| compound | symmetry | case | functional | median of the optical transition energies [eV] |
|---|---|---|---|---|
| monoclinic SrAl2O4 | - | (010)-plane biaxial strain: -0.5% | TM | 10.65 |
| Hf4ZrTiN4O6 | Cm, no. 8 | at a pressure of 2 GPa | PBEsol | 6.555 |